First-principles data

Cu<sub>2</sub>F<sub>8</sub>Mg (I422), Zn<sub>Cu</sub>, 1-in-8 replacement
functional: DFT-PBEsol
cell spin magnetic moment: 1 μB
maximum local spin moment: 0.230 μB

Cr<sub>2</sub>V<sub>3</sub>W<sub>6</sub>, (110)-oriented slab, about 8 Å thick, orientation given in the ordered crystal's axes, with manganese in place of the outermost chromium
functional: DFT-PBEsol
net spin moment: 0.22 μB/atom